Within PET-MAD-S 1.6 (machine-learned potential), GaSc4Al2N7 (space group I4mm) (remark: without LO-TO splitting) is found to have a maximum zone-center phonon frequency (no LO-TO splitting) of 796 1/cm.